{"compound": "interface between AuPb3 and ZnO(000-1)", "method": "r2SCAN", "γ_int [J m-2]": 0.72}
{"compound": "SiS2(010) covered by Al(100)", "method": "r2SCAN+rVV10", "remark": "this method failed a lab check: work of separation", "work of separation [J m-2]": 0.23}
{"compound": "AlAs1−xPx (x = 0.5625)/Ge interface on a (110) Ge substrate", "method": "HSE06 with spin–orbit coupling", "valence band lineup (AlAs0.4375P0.5625 measured from Ge) [eV]": -1.433, "calculated band gap of AlAs0.4375P0.5625 [eV]": 1.990, "calculated band gap of Ge [eV]": 0.716}
{"compound": "interface between MoNi3 and InGaP2(001)", "method": "r2SCAN with HSE06 band edges", "remark": "this method failed its lab check", "Schottky barrier height for electrons [eV]": 1.01, "Schottky barrier height for holes [eV]": 0.72}